Computed values

Crystal & System & Theory & Remark & ΔE$_{mix}$ vs. isostructural 2D PbBr$_2$ and 2D PbCl$_2$ [meV/atom] \\
\hline
PbBrCl (lead bromide chloride) & sheet & PW91 & doubtful: the cell and its end members may not have kept one structure & 0.633 \\